Simulation summary

With DD-RSH-CAM, we obtain for the point defect Mg_Ga in rhombohedral ZnInGaO4 (indium gallium zinc oxide) (R3m) a d_min(Mg–O), q = +1 of 1.88 Å, a magnitude of the Mg displacement from its lattice site for defect charge +1 of 0.33 Å, a d_min(Mg–O), q = 0 of 1.89 Å, a magnitude of the Mg displacement from its lattice site for defect charge 0 of 0.25 Å, a d_min(Mg–O), q = -1 of 1.99 Å and a magnitude of the Mg displacement from its lattice site for defect charge -1 of 0.01 Å.